{"formula": "strontium ruthenium iron germanide SrRuFeGe2", "sg": "I-4m2", "case": "neutral Fe monovacancy, supercell size: 25 atoms, reference: pure elements", "xc": "DFT (r2SCAN)", "formation energy [eV]": 0.7}